crystal & space group & case & method & ionization energy [eV] \\
\hline
MgTe & F-43m & (110) surface & r²SCAN & 6.1 \\
(110)-oriented chalcopyrite zinc tin arsenide surface & - & - & r²SCAN & 5.1 \\
(010)-oriented copper(II) chromate surface & Cmcm & - & r²SCAN+U+rVV10 & 8.5 \\
(0001)-oriented Cu$_{3}$RbO$_{2}$ surface & P$\bar{3}$m1 & - & r²SCAN & 2.2 \\